Formula, Space group, Functional, Energy of formation [eV per atom]
Co3AgCu4, Pmm2, SevenNet-l3i5 (machine-learned potential), 0.16